Task: estimate the HSE06 hybrid DFT result for a Se substitutional on N in cubic AuMg3N in Pm-3m (1 in 8) (remark: doubtful).
Answer: energy of substitution 1.91 eV

Q: What does HSE06 hybrid DFT give for the orthorhombic Ga5Co2La(100) surface in Immm (4.0 Å film)?
A: The density of states N(E) averaged over approximately EF ± 0.2 eV is 0.447 states/eV per atom.

Q: What does TASK give for the monoclinic Ag2BaSiSe2Te2(100) surface in C2 (7.3 Å film)?
A: The IP is 5.46 eV.

Q: What does DFT (PBEsol) give for the neutral Ta vacancy (next to 2 Ta and 6 W) in rhombohedral MoW3Ta3 in R3m (28-atom cell)?
A: The density of states N(E) averaged over approximately EF ± 0.4 eV is 0.669 states/eV per atom.

Q: What does r²SCAN0 give for Sb substituting for In in chalcopyrite CuInSe2 in I-42d (1 in 8)?
A: The calculated largest Eg near the Fermi energy is 1.228 eV and the calculated electronic gap between occupied and empty levels is 1.228 eV.
In the lab, undoped CuInSe2 (I-42d) shows a band gap of 1.0 eV.

Task: estimate the HSE06 hybrid DFT result for the monoclinic GaFeSc4(001) surface in C2/c (10.6 Å film).
Answer: calculated band gap 0.00 eV

Q: What does r2SCAN meta-GGA give for a neutral Ti-on-Ta antisite in TiTa2NbC4 in P4/mmm (32-atom cell)?
A: The average outward movement of the atoms coordinating the defect site is -0.010 Å and the maximum atomic displacement in the host lattice is 0.024 Å.

Task: estimate the r2SCAN meta-GGA result for Pb5S3Se2 in I4/mmm.
Answer: cell volume per atom 27.8 A^3/atom

Task: estimate the DFT (PBEsol) result for a Ca substitutional on Sc (site 2 of 4) in rhombohedral Sc4Sr3O9 in R3 (1 in 8).
Answer: net spin magnetic moment per cell 1 μ_B and largest on-site spin moment 0.154 μ_B

Q: What does r2SCAN meta-GGA give for a Cd substitutional on Nb in monoclinic wolframite scandium niobate (1 in 4)?
A: The net spin magnetic moment per cell is 3 μ_B and the largest on-site spin moment is 0.758 μ_B.

Task: estimate the PET-MAD-S 1.6 (machine-learned potential) result for monoclinic InAlGa6As6Sb2 in Pm.
Answer: bulk modulus K 59 GPa

Task: estimate the r2SCAN meta-GGA result for monoclinic WV2 in C2/m.
Answer: bulk modulus K 234 GPa

Q: What does r2SCAN meta-GGA give for neutral interstitial Y in tetragonal Al6Y in P4/nbm (28-atom cell)?
A: The maximum atomic displacement in the host lattice is 2.093 Å.

Q: What does HSE06 hybrid DFT give for a (001) film of YAgS2 (about 12 Å thick (on the ordered crystal's own axes), with Se for the outermost S)?
A: The IP is 6.19 eV.

Q: What does HISS give for the (100) surface of CaMnRuSi2 in I-4m2 (6.0 Å film)?
A: The calculated band gap is 0.00 eV.

Task: estimate the HSE06 hybrid DFT result for the (001) surface of Zr2CoGe in P21/m (13.7 Å film).
Answer: workfunction 2.85 eV